Simulation summary

- ZrCrSi4C6 [Pmm2], -2% uniaxial strain parallel to [001]: r2SCAN-L magnetic moment 0.15 μB per atom
- Cd2Zn5Te7 [R3m]: PBEsol hole mass (harmonic mean over directions) 0.192 m_e
- Au2ZnGa3 [Pn-3m]: r2SCAN+SOC formation energy -0.24 eV per atom
- MnCu5Sb [P4/mmm]: HSE06 computed band gap 0.00 eV